Calculated properties

[B3LYP] rubidium potassium zinc phosphide (Rb₂K₂ZnP₂) [R3m] (remark: doubtful: it includes the strain energy of another functional's geometry): enthalpy of mixing ΔH_mix from the R-3m end members K₄ZnP₂ and Rb₄ZnP₂ = 6.662 meV/atom